We ran r²SCAN with HSE06 band edges on a Sm/CdSe(10$\bar{1}$0) Schottky junction (remark: this method failed a lab check: a barrier's change between two contacts on one III–V crystal; this method failed a lab check: a barrier's change between two nitrides or other such compounds on Si or Ge; 4f levels left out) and found that its electron barrier is -0.540 eV and its hole barrier is 1.96 eV.
Experimentally, Pt on Sb2S3 has a Schottky barrier for electrons of 0.59 eV (n-type, chemically deposited polycrystalline film, measured at 1 MHz). When Fm$\bar{3}$m Pt(110) deposited on Pnma Sb$_2$S$_3$(100) is calculated with r²SCAN+rVV10 with HSE06 band edges (remark: this method failed a lab check: a barrier's change between two metals on one substrate), the electron barrier is 1.07 eV and the hole barrier is 0.719 eV.
We ran HSE06 + SOC on In$_x$Al$_{1-x}$N (x = 0.375)/GaN on a (10$\bar{1}$0) ZnO substrate and found that its electron barrier from the first layer into the second is 0.258 eV, its computed first layer's gap is 2.91 eV and its computed second layer's gap is 3.05 eV.
When Fm$\bar{3}$m TiC(100) grown on I$\bar{4}$3d Th$_3$P$_4$(100) is calculated with r²SCAN+rVV10 (remark: this method failed a lab check: work of separation), the work of separation is 1.34 J/m².